Task: estimate the RPBE//rev-vdW-DF2 result for the splitting of surface-bound Al(CH3)2Cl into surface-bound Al(CH3)2 and Cl on the Al/Sc-terminated (111) face of Al3Sc already carrying 5.2 adsorbed iodine atoms per square nanometer (surface cell area 1.16 nm²) (remark: the layer rearranges into a higher form than its reference, and a lower one may exist; the saddle has no imaginary mode on a rigid slab; the reactant is unbound in this method, so this means little).
Answer: ETS − EIS, with the adsorbed reactant as initial state 0.42 eV

Task: estimate the RPBE//rev-vdW-DF2 result for Ir(acac)(CO)2(a) → Ir(CO)2(a) + acac(a) on O-covered Ir(111), 7.4 O per nm² (1.61 nm² cell, acac: acetylacetonate) (remark: the barrier may be far too high, as the path may not begin at the reactant's lowest pose; DFT didn't follow the whole path; the reactant is unbound in this method, so this means little).
Answer: ETS − EIS, with the adsorbed reactant as initial state 1.91 eV

Q: What does RPBE//rev-vdW-DF2 give for Rh(CH2CHCHCH)* → Rh* + CH2CHCHCH* on the Rh(100) surface?
A: The ETS − EIS, with the adsorbed reactant as initial state is 0.44 eV.

Task: estimate the RPBE//rev-vdW-DF2 result for the bond-breaking step RuOF4* → RuF4* + O* on boron-precovered ruthenium (0001), 23.6 B nm⁻² (surface cell area 1.02 nm²) (remark: it may split as it lands; the layer has a lower arrangement that the search missed; the surface itself rearranges; the layer rearranges into a higher form than its reference, and a lower one may exist; the search may have missed a lower arrangement of the layer; further bonds break past the saddle).
Answer: ETS − EIS, with the adsorbed reactant as initial state 0.12 eV

Q: What does rev-vdW-DF2 give for the reaction Hf(NH3)Br3* → HfBr3* + NH3* on Hf/N-terminated HfN(100) (remark: this method missed its lab check)?
A: The ETS − EIS, with the adsorbed reactant as initial state is 0.75 eV.

Q: What does rev-vdW-DF2 give for the reaction Ni(iPr-amd)2* → Ni(CH3CH(CH3)NC(CH2)NCH(CH3)CH3)(iPr-amd)* + H* on Ni/Si-terminated NiSi(111) precovered with 7.8 Ni per nm² (1.54 nm² cell, iPr-amd: N,N'-diisopropylacetamidinate) (remark: this method missed its lab check on clean surfaces' barriers; the surface itself rearranges; close to its periodic image, so may depend on the cell's size)?
A: The ETS − EIS, with the adsorbed reactant as initial state is 0.70 eV and the apparent activation energy relative to the gas-phase reactant is -3.58 eV.

Q: What does r²SCAN+rVV10//rev-vdW-DF2 give for the reaction Al(EtCp)Cl2* → Al(EtCp)Cl* + Cl* on Al-terminated Ni2Al3(10-11) (remark: the same calculation in rev-vdW-DF2 missed its lab check)?
A: The ETS − EIS, with the adsorbed reactant as initial state is 0.25 eV and the apparent activation energy relative to the gas-phase reactant is -2.23 eV.

Q: What does RPBE//rev-vdW-DF2 give for the reaction AlHCl* → AlCl* + H* on Al/Ru-terminated RuAl(110) (remark: the top lies below the separated reactants or products)?
A: The ETS − EIS, with the adsorbed reactant as initial state is 0.04 eV.

Q: What does optB88-vdW//rev-vdW-DF2 give for the reaction COH* → OH* + C* on Al-terminated NiAl(100) (remark: the same calculation in rev-vdW-DF2 missed its lab check; the saddle has no imaginary mode on a rigid slab)?
A: The ETS − EIS, with the adsorbed reactant as initial state is 0.34 eV.

Q: What does rev-vdW-DF2 give for the reaction SiClCH3* → SiCH3* + Cl* on Si/Ti-terminated C54-TiSi2(131) (axes a < b < c) (remark: this method missed its lab check)?
A: The ETS − EIS, with the adsorbed reactant as initial state is 0.05 eV.

Task: estimate the optB88-vdW//rev-vdW-DF2 result for the decomposition of surface-bound CH2CHCH to surface-bound CHCHCH and hydrogen adatom on Pt(111) (remark: the same calculation in rev-vdW-DF2 missed its lab check).
Answer: ETS − EIS, with the adsorbed reactant as initial state 0.92 eV

Task: estimate the rev-vdW-DF2 result for adsorbed AlH3Cl → adsorbed AlH3 + adsorbed Cl on θ-CuAl2(101) with Al/Cu termination (remark: this method missed its lab check).
Answer: ETS − EIS, with the adsorbed reactant as initial state 0.14 eV

Q: What does r²SCAN+rVV10//rev-vdW-DF2 give for the Al–EtCp bond-breaking step Al(N(CH3)2)2(EtCp)* → Al(N(CH3)2)2* + EtCp* on Al/Co-terminated CoAl(110) (remark: the same calculation in rev-vdW-DF2 missed its lab check; an adsorbate's ring lies on the surface, and has nearly left its metal; the energy of spin polarization is rev-vdW-DF2's; the slab's lower magnetic state isn't used)?
A: The ETS − EIS, with the adsorbed reactant as initial state is 0.53 eV.

Q: What does r²SCAN+rVV10//rev-vdW-DF2 give for the bond-breaking step MoO2F2* → MoOF2* + O* on boron-precovered molybdenum (110), 23.2 B nm⁻² (surface cell area 1.12 nm²) (remark: the same calculation in rev-vdW-DF2 missed its lab check on clean surfaces' barriers)?
A: The ETS − EIS, with the adsorbed reactant as initial state is 0.75 eV.

Q: What does optB88-vdW//rev-vdW-DF2 give for SiBrI3* dissociation to SiI3* and Br* on Mo/Si-terminated t-MoSi2(110) (remark: the same calculation in rev-vdW-DF2 missed its lab check; the barrier may be too low, as DFT didn't follow the whole path)?
A: The ETS − EIS, with the adsorbed reactant as initial state is 0.36 eV and the apparent activation energy relative to the gas-phase reactant is -2.83 eV.

Q: What does RPBE//rev-vdW-DF2 give for the elementary step SiCl2I* → SiCl2* + I* at the Co/Si-terminated (110) surface of CoSi2?
A: The ETS − EIS, with the adsorbed reactant as initial state is 0.13 eV.

Task: estimate the RPBE//rev-vdW-DF2 result for the reaction Me-amd* → CH3NC(CH3)NCH2* + H* on Al/Cu-terminated η2-CuAl(001) (axes b < c < a) (Me-amd: N,N'-dimethylacetamidinate).
Answer: ETS − EIS, with the adsorbed reactant as initial state 1.86 eV

Q: What does r²SCAN+rVV10//rev-vdW-DF2 give for the reaction Ni(CH3N(CH3)CH2CHN(CH3)CH3)Cl2* → NiCl2* + CH3N(CH3)CH2CHN(CH3)CH3* on Ni-terminated δ-Ni2Si(100) (axes b < a < c) (remark: the same calculation in rev-vdW-DF2 missed its lab check)?
A: The ETS − EIS, with the adsorbed reactant as initial state is 0.17 eV.

Task: estimate the rev-vdW-DF2 result for SiH2Cl2(ads) → SiHCl2(ads) + H(ads) on Si-terminated Mo3Si(110), N(CH3)2-precovered at 3.7 nm⁻² (surface cell area 1.35 nm²) (remark: this method missed its lab check on clean surfaces' barriers; the layer rearranges into a higher form than its reference, and a lower one may exist; the search may have missed a lower arrangement of the layer).
Answer: ETS − EIS, with the adsorbed reactant as initial state 0.28 eV, reverse barrier referenced to the products adsorbed separately 0.14 eV, apparent activation energy relative to the gas-phase reactant -0.92 eV and change in transition-state energy from the clean surface, with both energies relative to the gas 0.49 eV

Q: What does optB88-vdW//rev-vdW-DF2 give for the Co(CH2CHCH2)(CO)3* → Co(CO)3* + CH2CHCH2* step on a mixed Co/Si-terminated CoSi(100) slab carrying 2.6 co-adsorbed CH2CHCH2 per nm² beforehand (surface cell area 1.56 nm²) (remark: the same calculation in rev-vdW-DF2 missed its lab check on clean surfaces' barriers)?
A: The ETS − EIS, with the adsorbed reactant as initial state is 1.12 eV and the change in transition-state energy from the clean surface, with both energies relative to the gas is 0.42 eV.

Task: estimate the RPBE//rev-vdW-DF2 result for the reaction WCl5* → WCl4* + Cl* on Si-terminated tetragonal WSi2(112) precovered with 18.5 W per nm² (1.24 nm² cell) (remark: an adsorbed state may be short-lived; it may split as it lands; the layer is metastable; the saddle is mainly another motion than the bond's breaking; further bonds break past the saddle).
Answer: ETS − EIS, with the adsorbed reactant as initial state 0.10 eV

Q: What does RPBE//rev-vdW-DF2 give for the reaction Si(CH3)(N(CH3)2)* → SiN(CH3)2* + CH3* on W(110)?
A: The ETS − EIS, with the adsorbed reactant as initial state is 1.23 eV.

Q: What does r²SCAN+rVV10//rev-vdW-DF2 give for the reaction cyclo[CH(SiH2)CHCHCHCH]* → (Cp)* + SiH2* on Si-terminated Mo5Si3(110) (remark: the same calculation in rev-vdW-DF2 missed its lab check)?
A: The ETS − EIS, with the adsorbed reactant as initial state is 1.06 eV.

Q: What does optB88-vdW//rev-vdW-DF2 give for the reaction Zr(CH3O)(MeCp)* → Zr(CH3O)* + (MeCp)* on Si-terminated ZrSi2(021) (axes c < a < b) (remark: the same calculation in rev-vdW-DF2 missed its lab check; close to its periodic image, so may depend on the cell's size; the barrier may be too low, as DFT didn't follow the whole path; a much lower path may exist)?
A: The ETS − EIS, with the adsorbed reactant as initial state is 1.89 eV.